First-principles data

Compound, Space group, Case, Functional, Remark, E_form [eV atom⁻¹], measured
CoNi3Rh2Zr2, "F222, #22", -, DFT (PBEsol), -, -0.5, -
CoSc5, "C2/m, #12", -, HSE06 hybrid DFT, doubtful: it includes the strain energy of another functional's geometry, 0.0, -
Sr3AlGaAs4, Cm, -, rMS-RPBEl, doubtful: it includes the strain energy of another functional's geometry, -0.9, -
AsCu2P2SbSn2, "C2, #5", -, vdW-DF2, doubtful: it includes the strain energy of another functional's geometry, 0.1, -
InNi2Sn3, "Pn-3m, #224", -, DFT (PBEsol), -, -0.2, -
As2Sb4SeTe3, "Cm, #8", -, r2SCAN+D3(BJ), -, -0.1, -
Co3Ge4NiTi2, "C222, #21", -, PET-OMat-S (machine-learned potential), -, -0.3, -
FeCoSn4, I422, -, r2SCAN meta-GGA, doubtful, 0.1, -
Pd3PtSe4Te4, "Cm, #8", -, r2SCAN+D3(BJ), -, -0.4, -
Se4SnV, "C2/m, #12", "atomically thin sheet, 1 layer thick", rVV10, -, -0.3, -
Cr2Fe, "Fmmm, #69", -, HSE06 hybrid DFT, doubtful: it includes the strain energy of another functional's geometry, 0.8, -
Cd2Fe7MnTa2, "Pm, #6", -, MACE-MPA-0 (machine-learned potential), -, 0.0, -
Mg5Pt3, "I4/mcm, #140", -, DFT-LDA, doubtful: it includes the strain energy of another functional's geometry, -0.7, -
TiAl, I41/amd, -, r2SCAN meta-GGA, -, -0.4, TiAl (δ): formation enthalpy = -73.9 kJ/mol
Hf2NiC, Cmcm, -, MACE-MPA-0 (machine-learned potential), -, -0.7, -
Al4CuPt, "C2/m, #12", -, r2SCAN+D3(BJ)-ATM, -, -0.6, -